{"compound": "oxygen vacancy close to the interface between amorphous Al2O3 and (-201) β-Ga2O3", "system": "2.6 Å into the amorphous Al2O3 from interface 2, at a site bonded to 3 Al", "method": "HSE06 hybrid DFT", "remark": "one site in one model; a metastable level; this method missed its lab check", "thermodynamic transition level ε(+1/0) relative to the β-Ga2O3 VBM [eV]": 3.44, "transition level below conduction band of β-Ga2O3 (+1/0) [eV]": 0.75, "ε(+1/0) − E_VBM, a-Al2O3 [eV]": 2.73, "conduction band minimum of amorphous Al2O3 minus the (+1/0) charge transition level [eV]": 2.71}